DFT results

crystal; space group; case; method; remark; self-trapping energy [eV]
diberyllium carbide; Fm-3m; self-trapped hole (STH); DFT (r2SCAN); no self-trapped carrier was found; 0.00